[DFT-r2SCAN] trigonal aluminum tin oxide (AlSnO₃) (P-31m): frequency of the lowest Γ-point optical mode (negative values denote imaginary frequencies) = 144.2 cm-1, mean high-frequency relative permittivity = 3.728, n∞ (orientational average) = 1.931, birefringence n∥ − n⊥ relative to the optic axis = 0.237
[DFT-r2SCAN] La2PtAl3 (R-3m), at 0.5 GPa: frequency of the lowest Γ-point optical mode (negative values denote imaginary frequencies) = 82.79 cm-1
[DFT-r2SCAN] tetragonal Br₅ClCs₂Li₄ (I-42m), +3.6% shear deformation between [100] and [001]: frequency of the lowest Γ-point optical mode (negative values denote imaginary frequencies) = 46.22 cm-1, mean high-frequency relative permittivity = 2.739, n∞ (orientational average) = 1.655
[SevenNet-l3i5 (machine-learned potential)] trigonal MgO₆SeSn (P312): frequency of the lowest Γ-point optical mode (negative values denote imaginary frequencies) = 111.6 cm-1
[PET-OMat-S (machine-learned potential)] rhombohedral zirconium platinum tin silicide (Zr₂Pt₂SnSi) (R3m): frequency of the lowest Γ-point optical mode (negative values denote imaginary frequencies) = 77.10 cm-1
[DFT-HSE06] Li3Tl (Fm-3m), at 1.5 GPa: frequency of the lowest Γ-point optical mode (negative values denote imaginary frequencies) = 199.6 cm-1
[DFT-r2SCAN] monoclinic CO₈Si₃ (C2): frequency of the lowest Γ-point optical mode (negative values denote imaginary frequencies) = 56.22 cm-1, mean high-frequency relative permittivity = 2.178, n∞ (orientational average) = 1.476
[PET-OMat-S (machine-learned potential)] rhombohedral Sc₂MoAl₃ intermetallic (R-3m): frequency of the lowest Γ-point optical mode (negative values denote imaginary frequencies) = 118.9 cm-1
[DFT-PBEsol] PbSi3C3Sn (Pm), +2% biaxial strain in the (001) plane, other dimensions held: frequency of the lowest Γ-point optical mode (negative values denote imaginary frequencies) = 66.62 cm-1
[MACE-MPA-0 (machine-learned potential)] monoclinic NbW₃Al₄ intermetallic (Pm), fixed Ti₃NbAl₄ cell: frequency of the lowest Γ-point optical mode (negative values denote imaginary frequencies) = 60.82 cm-1
[EAM (force field)] hexagonal TiAg₃ intermetallic (P6₃/mmc): frequency of the lowest Γ-point optical mode (negative values denote imaginary frequencies) = 70.48 cm-1
[DFT-HSE06] cubic Zr₆CuIn intermetallic (Pm-3): frequency of the lowest Γ-point optical mode (negative values denote imaginary frequencies) = 91.08 cm-1
[DFT-HSE06] Sn3CGe2 (I-4m2): frequency of the lowest Γ-point optical mode (negative values denote imaginary frequencies) = 52.44 cm-1
[DFT-r2SCAN] monoclinic Cu₂SSe₃SiZn (Cm), under biaxial strain of +0.8% in the (001) plane: frequency of the lowest Γ-point optical mode (negative values denote imaginary frequencies) = 68.31 cm-1
[DFT-r2SCAN] rhombohedral Al₇As₅Sb₂ (R3m): frequency of the lowest Γ-point optical mode (negative values denote imaginary frequencies) = 37.49 cm-1
[DFT-r2SCAN] rhombohedral Cd₃MgSeTe₃ (R3m), +1.2% shear deformation between [11-20] and [0001]: frequency of the lowest Γ-point optical mode (negative values denote imaginary frequencies) = 24.41 cm-1
[PET-OMat-S+D3(BJ) (machine-learned potential)] orthorhombic GeTe₂ (Fdd2), under biaxial strain of -3% in the (001) plane: frequency of the lowest Γ-point optical mode (negative values denote imaginary frequencies) = 16.01 cm-1
[DFT-r2SCAN] tetragonal Au₂Cu intermetallic (P4/nmm): frequency of the lowest Γ-point optical mode (negative values denote imaginary frequencies) = 45.03 cm-1
[DFT-r2SCAN] monoclinic manganese gallium carbide (Mn₂GaC) (C2/m): frequency of the lowest Γ-point optical mode (negative values denote imaginary frequencies) = 119.6 cm-1
[PET-OMAD-S (machine-learned potential)] tetragonal titanium indium antimonide (Ti₂InSb₃) (P-4m2): frequency of the lowest Γ-point optical mode (negative values denote imaginary frequencies) = 63.22 cm-1
[DFT-HSE06] Sr2Cu3Ge (R-3m): frequency of the lowest Γ-point optical mode (negative values denote imaginary frequencies) = 54.70 cm-1
[PBEsol+D3] chalcopyrite-type Sb₂SnZn: frequency of the lowest Γ-point optical mode (negative values denote imaginary frequencies) = 38.65 cm-1
[rVV10] rhombohedral Ca₃S₄Sb₂Te₂ (R-3m): frequency of the lowest Γ-point optical mode (negative values denote imaginary frequencies) = 25.16 cm-1
[DFT-PBEsol] tetragonal strontium lead chloride (SrPbCl₄) (P4/mmm): frequency of the lowest Γ-point optical mode (negative values denote imaginary frequencies) = 46.69 cm-1, mean high-frequency relative permittivity = 3.857, n∞ (orientational average) = 1.964